With rev-vdW-DF2//r2SCAN+rVV10, we obtain for the reaction MoCl5 → MoCl4* + Cl* at a full inhibitor layer of trimethoxy(propyl)silane (bound by Si(nPr)(OMe)3 + H* → SiC5H13O2* + CH4O; 2.3 per nm²) on hydroxylated monoclinic ZrO2(-111), with 4.5 bridging OH per nm² (1.33 nm² cell) (remark: not checked against measurements; a surface atom is drawn up, over an unknown barrier; other bonds change too) an E(adsorbed products) − E(separated reactants) of 0.14 eV. Calculations on the surface reaction SiBr₂Cl(a) → SiBrCl(a) + Br(a) on the Si termination of TiSi(210) (unit cell axes b < c < a) with optB88-vdW//rev-vdW-DF2 (remark: not checked against measurements) yield a reaction energy with each species adsorbed separately of -0.16 eV. Calculations on the surface reaction CHCHCHCHCHO(ads) + O(ads) → CHCHCHCCHO(ads) + OH(ads) on Ir(111) with r2SCAN+rVV10//rev-vdW-DF2 (remark: not checked against measurements) yield a reaction energy with each species adsorbed separately of 0.04 eV. With r2SCAN+rVV10//rev-vdW-DF2, we obtain for the elementary step AlH₂I* + * → AlH₂* + I* on Mo(110) (remark: this method puts whole depositions too far uphill; a bond is so stretched that an adsorbate may be little more than its pieces) a reaction energy with each species adsorbed separately of -0.20 eV. With rev-vdW-DF2//r2SCAN+rVV10, we obtain for the reaction O-H* + O-Si(SiCl3)Cl2* → (O)2Si(SiCl3)Cl* + HCl (later ligand exchange; following O-H* + Si2Cl6 → O-Si(SiCl3)Cl2* + HCl; the grafted Si is bonded to one O of the surface; SiCl3 = trichlorosilyl) on Si(100)-(2×1) with one OH and one H per dimer, all OH on the same side of the dimer row (1.18 nm² cell) (remark: not checked against measurements; may be largely strain) a ΔE_rxn (separated products) of 0.54 eV and a surface reaction energy excluding product desorption of 0.79 eV. Calculations on the reaction Cl* + H* → HCl(g) (recombinative desorption) at facing atoms of two dimer rows (Ge-Cl and Ge-H) on otherwise H-covered Si(001)-2×1 (2.36 nm² cell) with rev-vdW-DF2//r2SCAN+rVV10 (remark: not checked against measurements; a state with two lone dangling bonds may have a lower, spin-polarized form) yield a ΔE_rxn (separated products) of 2.34 eV. Calculations on the reaction N-H* + Ru(tmm)(CO)3 → N-Ru(CO)3(tmm·H)* (Ru(tmm)(CO)3 = tricarbonyl(trimethylenemethane)ruthenium) on amorphous Si₂N₂O surface terminated with 1.7 NH₂, 3.4 OH and 3.4 NH groups per nm² (1.18 nm² cell) with r2SCAN+rVV10 (remark: not checked against measurements; its edge-sharing tetrahedra may be unusually reactive; one patch of a glass that a learned potential made; the slab has a lower form) yield an E(adsorbed products) − E(separated reactants) of 0.14 eV. With rev-vdW-DF2//r2SCAN+rVV10, we obtain for the reaction O-H* + Hf(MeCp)2Me(OMe) → O-Hf(MeCp)2Me* + MeOH (Hf(MeCp)2Me(OMe) = methoxo(methyl)bis(methylcyclopentadienyl)hafnium) on a-WO₃ with 4.1 OH/nm² (W native oxide model) (1.46 nm² cell) (remark: not checked against measurements; one patch of a glass that a learned potential made) an E(adsorbed products) − E(separated reactants) of -1.23 eV, a ΔE_rxn (separated reactants → separated products) of -0.72 eV and a gaseous product desorption energy of 0.51 eV. Calculations on CF₃CO* dissociation into CF₃* and CO* on I-precovered Rh(111) (4.0 I/nm²) (1.01 nm² cell) with RPBE//rev-vdW-DF2 (remark: not checked against measurements) yield a reaction energy with each species adsorbed separately of -0.79 eV. With RPBE//rev-vdW-DF2, we obtain for the elementary step CCH₂CH₂CO* + * → CCHCH₂CO* + H* on Ru(0001) (remark: not checked against measurements) a reaction energy with each species adsorbed separately of 0.19 eV. With RPBE//rev-vdW-DF2, we obtain for the reaction chain-C6* → 2 CCC* on Si-terminated IrSi(011) (axes b < a < c) (chain-C6: a chain of bare carbon atoms) (remark: not checked against measurements) a reaction energy with each species adsorbed separately of 1.13 eV. With RPBE//rev-vdW-DF2, we obtain for cleavage of iodine from surface-bound SiHI₃, with SiHI₂ and I both staying adsorbed, on Mo₃Si(110) terminated by silicon (remark: not checked against measurements) a reaction energy with each species adsorbed separately of -0.58 eV.